Computed values

a 5-layer stack of BN in Ab Bc Ab Ca Ac stacking, sites lettered from the bottom, anions in capitals; HSE06-D3(BJ) on r²SCAN+rVV10 geometries (remark: not checked against measurements); electrostatic potential offset between vacuum plateaus (top minus bottom): -122.8 mV; out-of-plane 2D polarization (positive upward): -1.087 pC/m